Calculated properties

Compound, Space group, System, Method, Remark, "Binding energy to the dislocation (positive if they attract, Fermi level 0.16 eV above the valence band) [eV]", "Binding energy to the dislocation (positive if they attract, Fermi level 1.11 eV above the valence band) [eV]"
Si, Fd-3m, "La_i at the 30° Shockley partial, Burgers vector 1/6⟨112⟩, line along ⟨110⟩, glide plane (111), core structure: glide set, with its core atoms paired along the line, one defect per 15.4 Å of line", HSE06 on r2SCAN geometries, the same calculation in r2SCAN missed its lab check, 3.95, 2.95